With r²SCAN, we obtain for hexagonal Hf3Zr5N8 in P-6m2, No. 187 (+1.5% uniaxial strain along [0001]) an a-axis lattice constant of 3.158 Å, a unit cell dimension c of 22.18 Å, a density ρ of 9.570 g/cm³, an average nearest-neighbor distance of 2.281 Å, a shortest Hf–neighbor distance in the first coordination shell of 2.267 Å and a distance from Hf to its farthest first-shell neighbor of 2.272 Å. With PBEsol, we obtain for orthorhombic KLaRu2O6 in Amm2, No. 38 (+2.4% biaxial strain in the (001) plane) a calculated electronic band gap of 0.00 eV. With HSE06@PBE, we obtain for monoclinic Y3InGa3AlN8 in Pm, No. 6 a calculated minimum direct energy gap of 2.603 eV. Calculations on orthorhombic FePtNi6 in Pmm2, No. 25 with PBEsol yield an a-axis lattice constant of 4.078 Å, a lattice constant b of 5.038 Å, a unit cell dimension c of 4.348 Å, a density ρ of 11.21 g/cm³ and an average nearest-neighbor distance of 2.472 Å. Calculations on orthorhombic CuAuBrI in Pmm2, No. 25 (at 1.5 GPa) with PBEsol yield an a-axis lattice constant of 4.159 Å, a lattice constant b of 4.211 Å, a unit cell dimension c of 6.008 Å, a density ρ of 7.374 g/cm³, an average nearest-neighbor distance of 2.519 Å and a shortest Cu–neighbor distance in the first coordination shell of 2.436 Å. Calculations on orthorhombic SrCaHf2O6 in Cmmm, No. 65 with r²SCAN+D3(BJ)-ATM yield a calculated minimum direct energy gap of 4.283 eV. Calculations on orthorhombic Fe2CoNi in Pmmm, No. 47 (+2% biaxial strain in the (001) plane) with PET-OMat-S (machine-learned potential) yield a strain energy per atom of -6.413 meV per atom and a direction-averaged in-plane stress σip (positive for tension) of -0.024 GPa. With PET-OMAD-S+D3(BJ) (machine-learned potential), we obtain for orthorhombic SrPbAsI in Pmm2, No. 25 (remark: without LO-TO splitting) a highest phonon wavenumber at q = 0 (without LO–TO splitting) of 188 cm⁻¹. Calculations on Co2NiSi6 in P-3m1 (at 2 GPa) with LDA yield a density of states N(E) averaged over approximately EF ± 0.2 eV of 0.217 states/eV per atom. Calculations on Sc2InYN4 in P2/m with PET-OMat-S (machine-learned potential) yield a G_Hill of 109.9 GPa and an E_Hill of 272.1 GPa. Calculations on tetragonal Ni6SbSe2 in I4mm, No. 107 with LDA yield a density of states N(E) averaged over approximately EF ± 0.2 eV of 0.775 states/eV per atom. With Stillinger-Weber (force field), we obtain for tetragonal CdHgS2 in P-4m2, No. 115 (-0.75% biaxial strain in the (001) plane) a strain energy per atom of 0.906 meV per atom and a direction-averaged in-plane stress σip (positive for tension) of -0.772 GPa. With PBE, we obtain for tetragonal LaNi2B2C in I4/mmm, No. 139 a density of states N(E) averaged over approximately EF ± 0.2 eV of 0.385 states/eV per atom, an unscreened plasma energy averaged over polarisation directions of 4.565 eV, an ωp (basal plane) of 4.875 eV, a Drude plasma frequency for light polarized along c of 3.872 eV, a direction-averaged ρλ of 12.01 10⁻¹⁶ Ω m² and an ab-plane ρ × λ of 10.16 10⁻¹⁶ Ω m². Calculations on orthorhombic YScTa2Ga4As4 in C222, No. 21 with MACE-MPA-0 (machine-learned potential) yield a V/N of 17.1 Å3/atom. Calculations on cubic Sc3InN4 in Pm-3m, No. 221 (on the lattice of Sc3TiN4) with RPBE yield a calculated electronic band gap of 0.39 eV. Calculations on monoclinic InNbP2Cl2 in P2/m, No. 10 (on the lattice of InNbP2Br2) with vdW-DF-C09 (remark: doubtful) yield a density of states N(E) averaged over approximately EF ± 0.2 eV of 0.470 states/eV per atom.